- ordered In0.5Al1.5NP (Cm, no. 8): LDA density of states within about 0.2 eV of the Fermi level 0.059 states/eV per atom
- Al3 Rh2 W1 (P4/mmm, no. 123): PET-MAD-S 1.6 (machine-learned potential) formation energy -0.74 eV/atom
- MnPdNi4 (F-43m): vdW-DF-cx density of states within about 0.2 eV of the Fermi level 1.242 states/eV per atom, largest spin moment on one atom 3.631 μB
- Mg3 Mo2 Rh6 W1 (Cmmm, no. 65): PBEsol density of states within about 0.4 eV of the Fermi level 0.620 states/eV per atom, shear modulus (Hill average) 99.56 GPa, Young's modulus (Hill average) 251.6 GPa, highest zone-centre vibration of the computed cell 334.4 cm⁻¹, energy of mixing from MgWRh2 and MgMoRh2 in the P4/mmm structure -2.478 meV/atom, Poisson's ratio (Hill average) 0.263
- Al1 P1 Si1 (R3m, no. 160): HSE06 calculated band gap 1.77 eV
- BeCdZn2Te4 (P-4m2): mBJ hole mass (harmonic mean over directions) 0.349 m_e
- Al6 As3 P2 Sb1 (Pmm2, no. 25): PET-OMAD-S+D3(BJ) (machine-learned potential) elastic Debye temperature 374.7 K
- As4 Pd4 Zr3 (I-42m, no. 121): MS1 hole mass (harmonic mean over directions) 0.335 m_e
- In4N2PAs (Pm): HSE06 lowest optical phonon at the zone centre (negative if imaginary) 44.13 cm⁻¹
- Mg3Hf2Ru (P4/mmm): LDA formation energy -0.16 eV/atom
- Zn2SiS4 (Fd-3m): r2SCAN (remark: doubtful) mean electronic relative permittivity 7.231, long-wavelength refractive index (mean over directions) 2.689
- Al4 Cu1 Rh3 (P4/mmm, no. 123): r2SCAN (remark: without LO-TO splitting) highest zone-center phonon 402 cm-1
- F3 Li3 Mo1 O3 (R3, no. 146), -2% biaxial strain in the (0001) plane: PBEsol (remark: without LO-TO splitting) highest zone-center phonon 928 cm-1
- Al1 Cu4 Sc1 (F-43m, no. 216): LDA density of states within about 0.2 eV of the Fermi level 0.175 states/eV per atom
- Ca4Ga6O13 (I-43m): r2SCAN density 3.596 g/cm³, mean distance to the nearest neighbour 1.930 Å, lattice constant a 8.990 Å, mean distance from Ga to its 4 nearest neighbours 1.838 Å
- CsMgAgTe2 (I-4m2): r2SCAN lattice constant a 4.606 Å, lattice constant c 16.01 Å, density 5.087 g/cm³, mean distance to the nearest neighbour 3.087 Å